[RPBE] CNTi2 in R-3m, rhombohedral, point defect O(i)^{×}, calculated in a cell of 28 atoms: D(E) averaged from about 0.4 eV below to about 0.4 eV above E_F = 0.311 states/eV per atom